First-principles data

compound  space group  system  method  remark  result
PtNi2Ge4  R-3m  -  r2SCAN  -  formation energy -0.28 eV/atom
chalcopyrite copper indium ditelluride  -  silicon at the indium position (SiIn), 1 in 8  r2SCAN  -  lattice constant a 6.227 Å; lattice constant c 12.40 Å; mean distance from the doped site to its 4 nearest neighbours 2.721 Å; change in volume per atom -0.913 %
Ni-Cu-Al compound Ni2CuAl2  R3m, no. 160  (11-20) surface, 9.3 Å film  r2SCAN  -  density of states within about 0.2 eV of the Fermi level 0.558 states/eV per atom
AlIn8As9 (aluminum indium arsenide)  R3m, no. 160  far pair  HSE06  -  lattice constant a 12.83 Å; lattice constant c 21.05 Å; shortest distance between the two Al atoms 7.020 Å
1T-niobium(IV) sulfide  P-3m1, no. 164  germanium at the niobium position (GeNb), 1 in 9  BEEF-vdW  -  substitution energy 2.58 eV
Hg2Zn3Te5 (mercury zinc telluride)  Cm, no. 8  (010) surface, 8.8 Å film  SevenNet-l3i5 (machine-learned potential)  -  surface energy 0.14 J/m2
Ga2InBAs4  R3m, no. 160  -  PBEsol  -  elastic constant C33 165.3 GPa; elastic constant C44 36.68 GPa; Poisson's ratio (Hill average) 0.270; Vickers hardness (empirical estimate) 5.907 GPa; longitudinal speed of sound in a polycrystal 4.791 km/s; transverse speed of sound in a polycrystal 2.689 km/s
CsHg2GaSe4 (cesium mercury gallium selenide)  -  (001) surface slab, about 9 Å thick (on the ordered crystal's own axes)  PBEsol  -  lattice constant a 6.660 Å; lattice constant b 8.276 Å; mean distance to the nearest neighbour 2.586 Å; height between the outermost atoms 7.523 Å
NaLaHf2O6 (sodium lanthanum hafnium oxide)  Imm2, no. 44  -  HSE06  -  computed widest gap near the Fermi level 5.746 eV; computed gap between filled and empty levels 5.746 eV
Nb-V-Mo compound NbV5Mo2  I4/mmm, no. 139  neutral niobium vacancy (Vac(Nb)), 32-atom cell, from the pure elements  optB88-vdW  doubtful: it includes the strain energy of another functional's geometry  formation energy 2.44 eV
Zr3CAs  Cmcm, no. 63  (110) surface, 10.0 Å film  HISS  -  computed band gap 0.00 eV
CuZn2Al  I4/mmm  (100) surface, 3.8 Å film  PBEsol  -  work function 4.25 eV
Ag-Al compound Ag3Al5  P2/m, no. 10  neutral aluminum vacancy (VAl) (next to 3 Ag and 9 Al), 32-atom cell, Ag-rich  LDA  doubtful: it includes the strain energy of another functional's geometry  formation energy 0.87 eV
half-Heusler BiNiGd  -  neutral interstitial nickel (Ni(i)), 24-atom cell  HSE06  -  computed gap between filled and empty levels 0.000 eV
Sc8C4N  R-3m, no. 166  phosphorus at the nitrogen position (PN), 1 in 4  HLE17  doubtful: the average over energy may be far from the value at the Fermi level itself, and can even change the other way  density of states within about 0.4 eV of the Fermi level 0.608 states/eV per atom
InBiTeS2  Pm, no. 6  -  r2SCAN+D3(BJ)  -  energy of mixing from BiInS3 and BiInTe3 in the R3m structure 46.10 meV/atom